{"formula": "amorphous Ga-Zn oxide (Ga:Zn = 1:2)", "case": "O atom (bonded to 2 Ga and 2 Zn at 1.88 to 2.08 Å), defect-free, quenched sample 6", "xc": "r²SCAN", "remark": "such values missed their lab check; a learned potential made the glass", "¹⁷O NMR quadrupolar coupling parameter C_Q [MHz]": -2.21, "asymmetry parameter η of the electric field gradient tensor": 0.83}
{"formula": "amorphous Ga-Zn-O with Ga:Zn = 1:1", "case": "O atom (bonded to 2 Ga and 2 Zn at 1.90 to 2.14 Å), pristine, quenched model 7", "xc": "r²SCAN", "remark": "such values missed their lab check; a learned potential made the glass", "¹⁷O NMR quadrupolar coupling parameter C_Q [MHz]": 2.62, "asymmetry parameter η of the electric field gradient tensor": 0.70}
{"formula": "hydroxyl-terminated α-Al2O3(0001) (15.3 μ-OH/nm²)", "case": "band of the bend of OH bonded to two Al (mixed with the Si-O stretch of O bonded to two Al and Si; the 2nd highest in wavenumber of 3 such; one mode per cell) at the reacting site before the step O-SiMe3* + Al2Me6 → O-Al2Me5* + SiMe4 (earlier: SiMe3(NMe2) binds at O-H and loses NMe2 as HNMe2), A_cell = 1.4 nm²", "xc": "rev-vdW-DF2", "remark": "not checked against measurements", "out-of-plane IR intensity per cell [km/mol]": 55}
{"formula": "Ta2Si", "sg": "I4/mcm, no. 140", "case": "freestanding NW (wire axis ∥ [100], D = 0.83 nm), 21 atoms per unit cell, composition Ta14Si7, T = 300 K, transport along the wire axis", "xc": "PBEsol on rescaled r2SCAN geometries", "remark": "not checked against measurements; functionals differ widely on its moments", "ballistic conductance [G₀]": 1.97, "ballistic conductance normalised to cross-sectional area [×10¹⁵ S/m²]": 0.282, "ballistic G/A as a fraction of the bulk value": 0.714, "ratio of electrical conductivity to that of the bulk for a common constant relaxation time": 0.492}
{"formula": "Ga2O3 in the amorphous state", "case": "O atom (bonded to 3 Ga; 3.68 Å from the defect) at interstitial H (charge +1; as a hydroxyl; nearest metals Ga at 2.5 Å, Ga at 2.5 Å, Ga at 2.7 Å, Ga at 2.9 Å and Ga at 3.1 Å)", "xc": "r²SCAN", "remark": "not checked against measurements; a learned potential made the glass; without the cell's charged background, about 0.2 eV higher per unit of positive charge; with the core hole its sign may differ", "initial-state ΔBE(O 1s) vs. the O mean in the defect-free film [eV]": -0.14, "initial-state ΔBE(O 1s) vs. the same atom without the defect [eV]": 0.00}
{"formula": "Ta2AlC", "sg": "P63/mmc, no. 194", "case": "lithium diffusing by the vacancy mechanism, substituting for Al, as a complex with a vacant Al site", "xc": "RPBE on r2SCAN geometries", "remark": "not checked against measurements", "solute–vacancy binding enthalpy at 0 K (positive when the pair is bound) [eV]": -0.13}
{"formula": "intact Ge–O bond near the interface between GeO2 and Ge(001)", "case": "1.4 Å into the amorphous GeO2 from interface 1, total charge 0, reaction: among the atoms of Ge-O + H2O, a step that breaks Ge-O and O-H and forms Ge-O and O-H", "xc": "RPBE", "remark": "one path at one site in one model; a more direct path may be much lower; more than one step, with one saddle converged; not checked against measurements", "relative energy of the transition state (zero: separated neutral site and H2O gas molecule) [eV]": 1.19}
{"formula": "bare Al(111) surface", "case": "ordered monolayer of the carboxylic acid C11H5F17O2 (R-COOH → RCOO* + ½ H2, R = 1H,1H,2H,2H-perfluorodecyl), surface density 2.9 molecules per nm², 1 in each cell", "xc": "r2SCAN+rVV10 on rev-vdW-DF2 geometries", "remark": "not checked against measurements; a thicker slab binds a little more weakly", "ΔE_rxn per molecule (vs uncoated surface + gas, negative if favourable) [eV]": -2.58}
{"formula": "InGaZnO4", "sg": "P2/m", "case": "Sn on Ga's site next to Zn on Ga's site, Ga and Zn ordered in rows, charge +1, spin 1/2, about C1 symmetry, nucleus: In with 6 O at 2.15 to 2.23 Å, 4.64 Å from the atom with the most spin", "xc": "r2SCAN on HSE06 geometries", "CQ(¹¹⁵In) [MHz]": 176, "Voronoi atomic spin population ρ [electrons]": -0.001}
{"formula": "polar Pca2_1 ZrO2(001) slab between the (110) faces of two molybdenum electrodes shorted together", "case": "8 cation planes thick, bcc Mo strained to fit the film, abrupt single-domain model, polarization counted from cubic fluorite, with 1 O added for each outermost cation at its top interface, polarized toward the top interface, planes counted from the interface that the polarization points away from", "xc": "r2SCAN+rVV10", "remark": "not checked against measurements", "DOS at the Fermi level in cation layer 7 [per eV per cation]": 0.0035, "DOS at the Fermi level in cation layer 8 [per eV per cation]": 0.045}
{"formula": "zircon-type HfSiO4", "case": "substitutional boron impurity at the silicon site complexed with a substitutional titanium impurity at the hafnium site, charge 0, spin 1/2, about Cs symmetry, nucleus: O with 1 Si at 1.62 Å, 1 Hf at 2.09 Å and 1 Ti at 2.26 Å, 2.67 Å from the atom with the most spin, mean of 2 alike", "xc": "HSE", "remark": "a lower, rearranged state exists", "PAW-sphere p spin population of the atom [electrons]": 0.013}
{"formula": "CH3C(C)NC adsorbed on the Al/Co-terminated (110) surface of CoAl precovered with Al at 14.3 nm⁻²", "case": "lateral cell area: 0.91 nm²", "xc": "optB88-vdW//rev-vdW-DF2", "remark": "the same calculation in rev-vdW-DF2 missed its lab check on clean surfaces; the program warned about an electronic state", "weakening of adsorption relative to the clean surface (positive if weaker) [eV]": 0.45}
{"formula": "clean MgO(100) slab", "case": "reaction Mg* + 2 HCl(g) + PEt3(g) → Mg vacancy holding 2 H + MgCl2(PEt3)(g) at a top Mg atom (originally bonded to 5 O), A = 1.41 nm² per surface cell", "xc": "ωB97M-V//r2SCAN+rVV10", "remark": "not checked against measurements", "overall reaction energy, normalized per atom removed [eV]": -0.13}
{"formula": "amorphous Ga-Zn-O with Ga:Zn = 1:5", "case": "18 non-hydroxyl O atoms (those within 4 Å of the defect) at an O vacancy holding two H (charge +2; as one H on metal and a hydroxyl; the missing O was bonded to 4 Zn; nearest metals Zn at 1.9 Å, Zn at 2.0 Å, Zn at 2.4 Å, Zn at 2.7 Å and Zn at 3.5 Å)", "xc": "r²SCAN", "remark": "not checked against measurements; a learned potential made the glass; without the cell's charged background, about 0.2 eV higher per unit of positive charge", "mean O 1s binding energy shift in the initial-state approximation, relative to the same atoms without the defect [eV]": 0.22}
{"formula": "bare Cu2O(111)", "case": "C atom (bonded to 3 H and C) of intact adsorbed EtSH, coverage 0.81 per nm²", "xc": "PBEsol ΔSCF on r2SCAN+rVV10 geometries", "remark": "not checked against measurements; another termination may be more stable; the surface is metastable, as it has a lower form", "C 1s core-electron binding energy shift (ΔCEBE) from C bonded to 3 H and C in an isolated EtSH molecule [eV]": -0.53}
{"formula": "C2H4 adsorbed on bare In0.5Ga0.5As(110)", "case": "coverage 0.69 per nm², intact", "xc": "r2SCAN+rVV10", "remark": "the alloy is an ordered stand-in", "shortest C(adsorbate)-In(surface) bond length [Å]": 2.79, "largest change in C–C bond distance upon adsorption [Å]": 0.014, "largest Δr(C–H) upon adsorption [Å]": 0.001}
{"formula": "oxygen vacancy near the Al2SiO5/GaN(0001) interface", "case": "interface 2 between GaN (N face, (000-1)) and amorphous Al2SiO5, 4.8 Å into the Al2SiO5, 3 Al nearest neighbours, EF at VBM (GaN), with respect to O2 molecules", "xc": "r²SCAN", "remark": "one site in one model; includes a wider rearrangement of the stack; not converged with the cell's size; a lower structure may be missing; not checked against measurements", "formation energy of the defect with charge q = +2 [eV]": -0.51}
{"formula": "gas-phase dissociation Ti(OMe)4(NHMe2) → Ti(OMe)3(NHMe2) + OCH3", "xc": "B2GP-PLYP-D3(BJ)//ωB97X-D3(BJ)", "remark": "not checked against measurements", "bond dissociation energy (BDE) at 0 K [eV]": 4.03}
{"formula": "c-BN", "case": "substitutional cobalt impurity at the boron site, net spin moment: 2 μB for charge 0, 3 μB for charge -1", "xc": "r2SCAN + one-dimensional multiphonon theory with HSE06 coupling", "remark": "from an extrapolated curve; other routes probably dominate; such values missed their lab check badly, and real capture can be far faster", "direct nonradiative multiphonon hole capture cross section at T = 300 K, initial charge state -1 [cm²]": 8.7e-19}
{"formula": "CHC(C)CC on Al/Ru-terminated RuAl(110)", "xc": "optB88-vdW//rev-vdW-DF2", "remark": "the same calculation in rev-vdW-DF2 missed its lab check", "formation energy with CH4(g) and H2(g) as reference states [eV]": 7.76}
{"formula": "H transfer to the surface (Si2H6* → SiH3SiH2* + H*) on the Si-terminated TaSi2(10-12) slab with a preadsorbed F layer of 15.7 atoms nm⁻²", "case": "lateral cell area: 1.53 nm²", "xc": "r2SCAN+rVV10//rev-vdW-DF2", "remark": "the same calculation in rev-vdW-DF2 missed its lab check on clean surfaces' barriers; the layer has a lower arrangement that the search missed; the surface itself rearranges; counts from the reactant's rearranged layer; the search may have missed a lower arrangement of the layer; may include a further rebuilding of the surface", "Ea,app (from the gas-phase reactant) [eV]": 0.30}
{"formula": "(111)-oriented bixbyite In2O3 with a bare surface", "case": "C atom (in CHO2; bonded to H and 2 O) of reacted HCOOH (split into CHO2 (on In) and H (on O)), θ = 0.56 nm⁻²", "xc": "r2SCAN on r2SCAN+rVV10 geometries", "remark": "other products may be lower", "Q_Bader of C (ground state) [e]": 1.67}
{"formula": "amorphous In-Ga-Zn oxide (In:Ga:Zn = 10:1:1)", "case": "O atom (bonded to 2 In and 1 Ga; to 3 In and 1 Ga without the defect; 3.55 Å from the defect) at interstitial H (charge +1; as a hydroxyl; nearest metals Ga at 2.4 Å, In at 2.6 Å, In at 2.8 Å, In at 2.9 Å and Zn at 3.2 Å)", "xc": "LAK on r2SCAN geometries", "remark": "such values missed their lab check; a learned potential made the glass; includes a lasting rearrangement of the glass", "¹⁷O NMR quadrupolar coupling parameter C_Q [MHz]": 3.89}
{"formula": "pristine (001) facet of C54-type TiSi2", "case": "surface Ti atom (bonded to 8 Si, and to I and Ti of the adsorbate; level with the adsorbate-free surface's top heavy atom; one of 2 alike) beside intact adsorbed TiI4, θ = 0.64 nm⁻²", "xc": "PBEsol ΔSCF on r2SCAN+rVV10 geometries", "remark": "its lab check passed, but had no case like this; the thin slab distorts; the surface is metastable, as it has a lower form; partly dissociated, with a bond stretched by over 18%; its calibration, in a metal, may not carry over", "BE(Ti 2p3/2) relative to the Fermi edge with single-line experimental calibration [eV]": 453.87}
{"formula": "clean (110) facet of GaP", "case": "etch step *GaBr2 + Br2(g) → *GaBr2-Br + Br (on 1 P), where Br is shared with Ga (Br2 splitting its Br-Br bond; once the site has reacted with 2 Br2), 1.25 nm² slab model", "xc": "r2SCAN+rVV10", "remark": "not checked against measurements; a barrierless path may exist; a higher saddle may lie on the way; a lower path may exist; the molecule first splits at other atoms; the saddle covers only a later part of the step; the saddle covers only part of the step", "reverse activation energy [eV]": 0.04}
{"formula": "amorphous SiO2 with a surface fluorine density of 4.1 nm⁻²", "case": "Al atom (bonded to 3 Cl, and to O of the surface) of intact adsorbed AlCl3, θ = 0.69 nm⁻²", "xc": "r2SCAN+rVV10", "remark": "one small patch, and a learned potential made the glass; the surface is metastable, as it has a lower form", "Al–Cl bond length [Å]": 2.10, "Al–O bond length to the surface [Å]": 1.97, "z coordinate relative to the highest non-hydrogen atom of the slab without adsorbate [Å]": 1.3}
{"formula": "monoclinic HfO2", "sg": "P21/c", "case": "Si on Hf's site next to interstitial H, net spin 1 μB at charge 0 and 0 μB at charge -1", "xc": "HISS", "remark": "one charge is never the lowest (negative U); one vibration describes it poorly; such barriers missed their lab check, and real ones can be far lower", "classical activation energy for electron capture at charge 0, from the CC diagram [eV]": 0.18, "electron capture barrier from Marcus theory (initial charge state 0) [eV]": 0.07}
{"formula": "heavily doped AlP (F-43m) with 3.12% substitution of P by Si ([Si] = 7.6×10²⁰ cm⁻³)", "case": "ordered doping, neutral -43m-symmetry centers, lattice parameters constrained to undoped r2SCAN values, excluding spin-orbit coupling", "xc": "TASK on r2SCAN geometries", "remark": "not checked against measurements; another form is close in energy, and other methods may prefer it; its carriers are neither clearly free nor bound; the valence band edge is ill-defined", "calculated ε̄_p(min) − EV of the in-gap Si p level, minority spin [eV]": 0.14, "calculated bottom of the Si p in-gap level in the minority-spin channel, referenced to the valence band maximum [eV]": 0.00, "calculated top of the minority-spin Si p impurity band in the band gap, measured from the valence band maximum [eV]": 0.34, "occupation of the minority-spin Si p level in the band gap [%]": 91, "share on Si of the minority-spin Si p level in the gap [%]": 27}
{"formula": "ordered Hf0.5Zr0.5O2", "sg": "Pc, no. 7", "case": "substitutional aluminum impurity at the hafnium site complexed with a substitutional tungsten impurity at the hafnium site, polar orthorhombic phase, Hf and Zr in alternate (001) planes, charge -1, spin 1, about C1 symmetry, nucleus: W with 7 O at 1.98 to 2.31 Å, part of the defect and with the most spin", "xc": "PBEsol on HSE06 geometries", "remark": "transition-metal guests' couplings missed their lab check; much of the isotropic part may be the PAW potential's error; the PAW potential made test molecules' isotropic parts too large; the orbital term is left out, and may be large; the isotropic part lacks core polarization", "¹⁸³W isotropic hyperfine coupling constant [MHz]": -112}
{"formula": "ZnF2(101) surface", "case": "reaction Zn* + F* + Hacac(g) → Zn(acac)* + HF(g) at a top Zn atom (originally bonded to 5 F), A = 1.32 nm² per surface cell", "xc": "r2SCAN+rVV10", "remark": "not checked against measurements", "energy of reaction for ligand uptake [eV]": -0.51}
{"formula": "amorphous LaAlO3", "case": "reaction Al-O + H2S → Al-SH + H-O of one molecule with one Al-O bond, at one 1.8 Å bond picked for a low transition state and for a low product, with the attacked Al bonded to 4 O, and the leaving O to 1 Al and 2 La at angles of 105° and 107° to the bond, before the molecule comes", "xc": "r2SCAN+rVV10", "remark": "a learned potential made the glass", "q_Bader(attacked Al) [e]": 2.48, "Bader effective charge of the departing O atom [e]": -1.50}
{"formula": "RhCl(CO)2* → Rh(CO)2* + Cl* on Rh(211) precovered with 7.5 CO/nm²", "case": "lateral cell area: 1.07 nm²", "xc": "harmonic transition-state theory on r2SCAN+rVV10//rev-vdW-DF2", "remark": "the same calculation in rev-vdW-DF2 missed its lab check on clean surfaces' barriers; the slab's lower magnetic state isn't used; may be too fast, as any rise to the separated fragments isn't counted", "lg(k_fwd/s⁻¹) at 200 °C": 6.3, "lg(k_fwd/s⁻¹) at 300 °C": 7.5, "lg(k_fwd/s⁻¹) at 400 °C": 8.3}